DFT-LDA run on CdCl2-type NiCl2 (R-3m), under biaxial strain of -2% in the (0001) plane finished: computed band gap = 0.55 eV; vs expt.: unstrained NiCl2 (R-3m): band gap = 4.7 eV
LAK run on ordered Sc0.5In0.5N (P4/mmm) finished: volume = 12.4 Å³ per atom
DFT (PBEsol) run on rhombohedral BiFeO3, under biaxial strain of -0.75% in the (0001) plane finished: lattice constant a = 5.503 Å, lattice constant c = 13.72 Å, density = 8.657 g/cm³, mean distance to the nearest neighbour = 2.006 Å, shortest distance from O to its first shell of neighbours = 1.931 Å, longest distance from O to its first shell of neighbours = 2.424 Å; vs expt.: unstrained BiFeO3 (rhombohedral R3c): density = 8.33 g/cm³ (powder, X-ray density, XRD Rietveld); unstrained BiFeO3 (rhombohedral perovskite, R3c): a = 5.574, c = 13.858 Å (powder, calcined at 860 C, multiphase sample, XRD Rietveld)
DFT (r2SCAN) run on Ba2LaTaO6 (R-3), under biaxial strain of +3% in the (0001) plane finished: volume = 16.8 Å³ per atom
DFT (r2SCAN) run on Zr3N2O3 (Cmc21) finished: electron effective mass = 1.33 electron masses
MACE-MPA-0 (machine-learned potential) run on Ta2RuCo (P4/mmm) (remark: not the ground state) finished: volume = 15.2 Å³ per atom
PBE+D3(BJ) run on Al2SeS (P-6m2), +2.4% biaxial strain in the (0001) plane finished: energy relative to the unstrained cell = 9.552 meV/atom, mean in-plane stress, positive in tension = 2.718 GPa
DFT (PBEsol) run on B2 NiMn (Pm-3m), uniaxial ε_[111] = -4.5%, ε_⊥ = 0 finished: magnetic moment = 2.12 μB per atom